Calculations on HfCl4 adsorbed on a full inhibitor layer of (dimethylamino)trimethylsilane (bound by SiMe3(NMe2) + H* → SiC3H9* + C2H7N; 3.4 per nm²) on a-InGaZnO$_{4}$ (6.9 OH/nm²) (1.16 nm² cell) with r2SCAN+rVV10 (remark: one patch of a glass that a learned potential made; the slab has a lower form) yield a minimum Hf(molecule)–H(inhibitor) distance of 2.85 Å, a h(Hf) of the precursor above the uppermost heavy atom of the unperturbed layer of 3.0 Å and a total Bader charge of the adsorbed molecule of -0.01 e.
With ωB97M-V//ωB97X-D3(BJ), we obtain for e + IrCl(CO)$_{2}$ → Cl + Ir(CO)$_{2}$+ + 2e (dissociative ionization, gas phase) (remark: not checked against measurements; a ground state's spin is unsure) an E$_{th}$ (thermochemical, 0 K) of 12.26 eV.
With ωB97X-D3(BJ), we obtain for gaseous Hnacnac⁺ (doublet, cation of: N,N'-dimethyl-2,4-pentanediimine (enamine)) a ZPVE of 5.558 eV.
With ωB97M-V/C-PCM//B3LYP-D4, we obtain for aqueous Ge–N bond scission via acid hydrolysis with H$_{3}$O⁺ in a Ge(OH)$_{3}$-NH$_{2}$ cluster representing the oxidized surface of germanium nitride (3 further explicit waters, etchant at 1 mol/L, associative path) (remark: this method missed its lab check) a complexation free energy at 25 °C (reactant complex minus separated reactants) of -10.4 kJ/mol, a ΔG$_{TS1}$ relative to the sum of the isolated reactants (Ge–O bond making, T = 25 °C) of -8.4 kJ/mol, a G(first intermediate, adduct) − G(separated reactants) at 25 °C of -28.6 kJ/mol, a G$_{rel}$ of intermediate 2 (adduct, 25 °C, reference: reactants at infinite separation) of -1.5 kJ/mol, a ΔG‡ for Ge-N bond cleavage via TS3 measured from the separated reactants at 25 °C of 19.4 kJ/mol and a Gibbs free energy of the product complex relative to the separated reactants at 25 °C of -55.2 kJ/mol.
Calculations on the Ca–Zn pair (neutral atoms, isolated) (lowest electronic state found, relative to the separate atoms) with scalar-relativistic r2SCAN (remark: not checked against measurements) yield an energy relative to the separated atoms at R = 3 Å of 0.001 eV and an energy relative to the separated atoms at R = 3.25 Å of -0.105 eV.
With DFT (r2SCAN), we obtain for an O atom (bonded to 3 In and 1 Ga; 2.81 Å from the defect) at an O vacancy holding one H (charge -1; as H on metal; the missing O was bonded to 3 In and 1 Ga; nearest metals In at 2.0 Å, Ga at 2.1 Å, In at 2.5 Å, In at 3.3 Å and In at 3.6 Å) in amorphous In-Ga oxide (In:Ga = 3:1) (remark: not checked against measurements; a learned potential made the glass; it may ionize in a larger cell; metals trap two of the electrons, and in HSE06 such forms are almost never as stable as charge +1; includes a lasting rearrangement of the glass; without the cell's charged background, about 0.2 eV higher per unit of positive charge; with the core hole its sign may differ) a ΔE$_{B}$(O 1s, initial state) with respect to the pristine-film O average of 0.20 eV and an O 1s BE shift (initial state only, same atom, defective minus pristine) of 0.44 eV.
With r2SCAN + Boltzmann transport with a constant relaxation time, we obtain for SrAg$_{2}$ in No. 74 (r2SCAN structure, axes a < b < c) (remark: this method missed its lab check on Hall coefficients for a constant mean free path) a low-field Hall coefficient R$_{0}$ for H ∥ a at T = 295 K of -4.49 ×10⁻¹⁰ m³/C, an ordinary Hall coefficient for B ∥ b and ω$_{cτ}$ ≪ 1 at 295 K (R$_{H}$ < 0 for electrons) of -2.90 ×10⁻¹⁰ m³/C, a 295 K low-field ordinary Hall coefficient (B along c, electrons negative, holes positive) of -1.83 ×10⁻¹⁰ m³/C and a directionally averaged low-field Hall coefficient R$_{0}$ at T = 295 K of -3.07 ×10⁻¹⁰ m³/C.
With hybrid DFT (HSE06), we obtain for near-interface oxygen vacancy in a-ZrO$_{2}$/a-Al$_{2}$O$_{3}$ (5.4 Å into the amorphous ZrO2 from interface 1, at a site bonded to 3 Zr) (remark: one site in one model; this method missed its lab check) a Fermi contact coupling of 91Zr at the atom carrying the most spin, charge state +1 of -91.9 MHz.
Calculations on a substitutional cadmium impurity at the hafnium site in monoclinic HfO$_{2}$ in No. 14 (net spin 0 μB at charge 0 and 1 μB at charge -1) with DD-r2SCAN (remark: a lower electronic state was found; one charge is never the lowest (negative U); one vibration describes it poorly; the host also self-traps holes; from an extrapolated curve; such barriers missed their lab check, and real ones can be far lower) yield a Marcus-theory energy barrier to hole capture, initial charge -1 of 0.22 eV.
Calculations on AlN in the flat-layer P6_3/mmc-type hexagonal structure (planarity imposed), with Mg on 16.7% and Ta on 8.33% of cation sites (clamped to the wurtzite phase's (0001) plane at -3% biaxial strain, one quasi-random Al36Mg8Ta4N48 cell) with DFT (r2SCAN) (remark: not checked against measurements) yield a cell parameter a of 3.088 Å and a unit-cell edge c of 4.679 Å.
With HSE06 on r2SCAN geometries, we obtain for an O atom (bonded to 1 Ga and 2 Zn; 3.91 Å from the defect) at interstitial H (charge +1; as a hydroxyl; nearest metals Ga at 2.3 Å, Zn at 2.4 Å, Zn at 2.7 Å, Zn at 2.7 Å and Ga at 3.2 Å) in amorphous In-Ga-Zn-O (In:Ga:Zn = 1:3:2) (remark: such values missed their lab check; a learned potential made the glass) a ¹⁷O C_Q of 6.15 MHz.
With ωB97M-V//ωB97X-D3(BJ), we obtain for GeCl$_{3}$(NCO)⁻(g) → GeCl$_{3}$(g) + NCO⁻(g) (remark: not checked against measurements) an energy change on dissociation at 0 K of 2.30 eV.
Calculations on a substitutional arsenic impurity at the magnesium site in B1 MgO (charge +3, no free-carrier scattering, 1e20 defects/cm³) with PBEsol (partly with r2SCAN force constants) + T-matrix and Boltzmann transport (remark: the same calculation in r2SCAN missed its lab check on dopants that give free carriers; the defect's scattering is probably a little low) yield a κ$_{L}$ reduction at 300 K of 27 % and an additional thermal resistivity at 300 K of 7.0 m K/kW.
Calculations on a substrate-free layer, 1.21 nm thick, parallel to the (110) plane of Rh in No. 225 (9 atomic layers, with 9.8 Cl atoms/nm² adsorbed in an ordered layer on the top face) with RPBE on rescaled r2SCAN geometries (remark: functionals differ widely on its moments) yield a highest atom-resolved magnetic moment of 0.00 μB.
With B2GP-PLYP-D3(BJ)//ωB97X-D3(BJ), we obtain for the dissociative attachment process e + GeCl$_{2}$(CO) → Cl⁻ + GeCl(CO) in the gas phase (remark: not checked against measurements) an E$_{th}$ (thermochemical, 0 K) of 0.26 eV.
With rev-vdW-DF2, we obtain for *CH$_{2}$CH(CH$_{2}$)O → *CH$_{2}$CH(CH)O + *H over Mo(111) a C-H bond length in the transition state (breaking bond) of 1.46 Å, an absolute value of the transition-state imaginary frequency, frozen slab of 752 cm⁻¹, a transition-state net Bader charge of the adsorbate of -1.77 e and a zero-point energy correction to the forward activation energy of -0.18 eV.
Calculations on NiSi in Pmmn (with the a axis shorter than b) with LAK (remark: not checked against measurements) yield a total Fermi surface area, summed over both spins of 22.0 Å⁻², a Fermi velocity averaged over the Fermi surface of 7.09 ×10⁵ m/s and a g(E$_{F}$), electronic density of states per atom at the Fermi level of 0.247 states/(eV atom).
Calculations on the transition state of the gas-phase silylation TaBr5 + SiHCl3 → Ta(SiCl3)Br4 + HBr (singlet path) with ωB97X-D3(BJ) yield an imaginary frequency magnitude of 79 cm⁻¹, a bond length d_Ta–Cl of the additional bond between the two reacting species of 3.01 Å, a Ta–Cl Mayer BO (additional inter-reactant bond) of 0.24 and a Hirshfeld charge of the first reactant fragment of 0.00 e.
Calculations on vapor-phase Rh(CO)(PF$_{3}$) splitting into neutral Rh(CO) and PF$_{3}$ fragments with ωB97M-V//ωB97X-D3(BJ) (remark: not checked against measurements) yield a BDE(0 K) of 1.33 eV.
Calculations on interstitial Ni in organosilicate glass (SiCOH) with a CH3/Si ratio of 2/3 (charge 0, mean over cells) with r2SCAN+rVV10 on r2SCAN geometries (remark: not checked against measurements; the glass is a bond-switching model; a saddle is unconfirmed) yield a migration energy barrier to a distance of 10 Å, referenced to the lowest site of 1.46 eV.
Calculations on Bi_2 cluster on the clean Ta-terminated θ-TaN(0001) surface (lowest heaped or upright form) with DFT (PBEsol) yield a minimum intra-cluster Bi-Bi bond length of 2.71 Å, a closest contact with a surface Ta atom of 2.91 Å, a Q$_{Bader}$ of the cluster of -0.27 e, a cluster net spin magnetic moment from Hirshfeld analysis of 0.0 μB and an adhesion energy of the cluster to the support, without cluster relaxation energy (positive = attractive) of 2.36 eV.
With ωB97M-V//r2SCAN+rVV10, we obtain for the reaction N-H* + HfCpCl3 → N-HfCl3* + CpH (HfCpCl3 = trichloro(cyclopentadienyl)hafnium) on amorphous Si$_{3}$N$_{4}$ film surface with NH$_{2}$ and NH site densities of 4.3 and 4.3 nm⁻², respectively (1.16 nm² cell) (remark: not checked against measurements; its edge-sharing tetrahedra may be unusually reactive; one patch of a glass that a learned potential made; the slab has a lower form) a final-state energy with products adsorbed, relative to reactants at infinite separation of -0.95 eV, a ΔE$_{rxn}$ (separated reactants → separated products) of -0.41 eV and an energy cost of desorbing the volatile by-product of 0.53 eV.
With RPBE on rescaled rev-vdW-DF2 geometries, we obtain for one zinc atom incorporated on the tantalum sublattice of TaSi$_{2}$ at 4.2 Å below the silicon-terminated (10-12) face (remark: the same calculation in rev-vdW-DF2 missed its lab check on pure metals) a substitution energy of Zn for Ta relative to bulk Zn and bulk Ta of 3.60 eV.
With hybrid DFT (HSE06), we obtain for ZrO$_{2}$ with the monoclinic P21/c structure, Zn acceptors on 9.38% of the cation sublattice, O-site vacancies (4.69%) providing charge compensation (stress-free, one quasi-random Zr29Zn3O61 cell) (remark: not checked against measurements) a shortest pseudocubic lattice parameter of 5.156 Å, a pseudocubic lattice parameter b$_{pc}$, with a$_{pc}$ ≤ b$_{pc}$ ≤ c$_{pc}$ of 5.157 Å and a largest pseudocubic lattice parameter of 5.311 Å.